DFT results

* a-In–Ga–Zn–O with cation ratio In:Ga:Zn = 5:1:6, O atom (bonded to 2 In and 2 Zn; 3.47 Å from the defect) at interstitial H (charge -1; as a hydroxyl; nearest metals Zn at 2.3 Å, In at 2.6 Å, In at 2.8 Å, Zn at 2.9 Å and In at 2.9 Å): r2SCAN (remark: not checked against measurements; a learned potential made the glass; it may ionize in a larger cell; metals trap two of the electrons, and in HSE06 such forms are almost never as stable as charge +1; without the cell's charged background, about 0.2 eV higher per unit of positive charge; with the core hole its sign may differ) initial-state O 1s core-level binding energy shift relative to the O average in the defect-free film 0.34 eV, defect-induced initial-state shift in the O 1s binding energy of the same atom 0.14 eV
* a-InGaZnO$_{4}$ (cooling rate 3 K/ps), O atom (bonded to 2 In, 1 Ga and 1 Zn; 3.27 Å from the defect) at an O vacancy holding one H (charge -1; as H on metal; the missing O was bonded to 1 Ga and 3 Zn; nearest metals Zn at 2.0 Å, Ga at 2.0 Å, In at 2.1 Å, Zn at 2.8 Å and Ga at 2.9 Å): r2SCAN (remark: not checked against measurements; a learned potential made the glass; metals trap two of the electrons, and in HSE06 such forms are almost never as stable as charge +1; without the cell's charged background, about 0.2 eV higher per unit of positive charge; with the core hole its sign may differ) initial-state O 1s core-level binding energy shift relative to the O average in the defect-free film -0.38 eV, defect-induced initial-state shift in the O 1s binding energy of the same atom -0.30 eV
* a-In–Ga–Zn–O with cation ratio In:Ga:Zn = 3:2:1, O atom (bonded to 2 In and 1 Ga; to 2 In, 1 Ga and 1 Zn without the defect; 2.67 Å from the defect) at an O vacancy (charge 0; the missing O was bonded to 2 In and 1 Zn; nearest metals In at 1.6 Å, In at 2.3 Å, Ga at 2.8 Å, Zn at 2.9 Å and Ga at 3.4 Å): r2SCAN (remark: not checked against measurements; a learned potential made the glass; with the core hole its sign may differ) initial-state O 1s core-level binding energy shift relative to the O average in the defect-free film -0.28 eV, defect-induced initial-state shift in the O 1s binding energy of the same atom 0.10 eV
* a-In-Zn-O (cation ratio In:Zn = 5:1), O atom (bonded to 4 In; 2.79 Å from the defect) at interstitial H (charge +1; as a hydroxyl; nearest metals In at 2.5 Å, In at 2.6 Å, In at 2.7 Å, In at 2.9 Å and In at 3.0 Å): r2SCAN (remark: not checked against measurements; a learned potential made the glass; without the cell's charged background, about 0.2 eV higher per unit of positive charge; with the core hole its sign may differ) initial-state O 1s core-level binding energy shift relative to the O average in the defect-free film 0.07 eV, defect-induced initial-state shift in the O 1s binding energy of the same atom 0.01 eV
* a-In–Ga–Zn–O with cation ratio In:Ga:Zn = 3:1:1, O atom (bonded to 3 In and 1 Ga; 3.27 Å from the defect) at interstitial H (charge -1; as H on metal; nearest metals Zn at 1.7 Å, In at 1.9 Å, Zn at 2.5 Å, Ga at 3.0 Å and In at 3.1 Å): r2SCAN (remark: not checked against measurements; a learned potential made the glass; usually not the lowest form at this charge; without the cell's charged background, about 0.2 eV higher per unit of positive charge; with the core hole its sign may differ) initial-state O 1s core-level binding energy shift relative to the O average in the defect-free film 0.55 eV, defect-induced initial-state shift in the O 1s binding energy of the same atom -0.10 eV
* a-In–Ga–Zn–O with cation ratio In:Ga:Zn = 4:2:3, O atom (bonded to 1 In, 1 Ga and 1 Zn; 2.92 Å from the defect) at an O vacancy (charge +2; the missing O was bonded to 2 In, 1 Ga and 1 Zn; nearest metals Ga at 2.0 Å, In at 2.1 Å, In at 2.5 Å, Zn at 2.6 Å and Zn at 3.2 Å): r2SCAN (remark: not checked against measurements; a learned potential made the glass; without the cell's charged background, about 0.2 eV higher per unit of positive charge; with the core hole its sign may differ) initial-state O 1s core-level binding energy shift relative to the O average in the defect-free film 0.02 eV, defect-induced initial-state shift in the O 1s binding energy of the same atom 0.32 eV
* amorphous In-Ga-Zn oxide (In:Ga:Zn = 3:1:2), O atom (bonded to 2 In and 2 Zn; 2.81 Å from the defect) at an O vacancy holding two H (charge 0; as two H on metals; the missing O was bonded to 1 In, 1 Ga and 2 Zn; nearest metals Zn at 1.9 Å, Ga at 1.9 Å, Zn at 2.2 Å, In at 2.8 Å and Ga at 3.4 Å): r2SCAN (remark: not checked against measurements; a learned potential made the glass; with the core hole its sign may differ) initial-state O 1s core-level binding energy shift relative to the O average in the defect-free film 0.55 eV, defect-induced initial-state shift in the O 1s binding energy of the same atom -0.06 eV
* a-In–Ga–Zn–O with cation ratio In:Ga:Zn = 2:1:1, O atom (bonded to 3 In and 1 Ga; 2.61 Å from the defect) at interstitial H (charge -1; as H on metal; nearest metals In at 1.8 Å, In at 1.9 Å, Ga at 2.8 Å, In at 3.4 Å and Ga at 3.5 Å): r2SCAN (remark: not checked against measurements; a learned potential made the glass; usually not the lowest form at this charge; without the cell's charged background, about 0.2 eV higher per unit of positive charge; with the core hole its sign may differ) initial-state O 1s core-level binding energy shift relative to the O average in the defect-free film 0.42 eV, defect-induced initial-state shift in the O 1s binding energy of the same atom -0.01 eV
* a-In-Zn-O (cation ratio In:Zn = 1:1), O atom (bonded to 2 In and 2 Zn; 3.97 Å from the defect) at an O vacancy holding one H (charge +1; as H on metal; the missing O was bonded to 3 In and 1 Zn; nearest metals In at 2.0 Å, In at 2.3 Å, In at 2.5 Å, Zn at 2.6 Å and Zn at 2.6 Å): r2SCAN (remark: not checked against measurements; a learned potential made the glass; without the cell's charged background, about 0.2 eV higher per unit of positive charge; with the core hole its sign may differ) initial-state O 1s core-level binding energy shift relative to the O average in the defect-free film -0.47 eV, defect-induced initial-state shift in the O 1s binding energy of the same atom -0.01 eV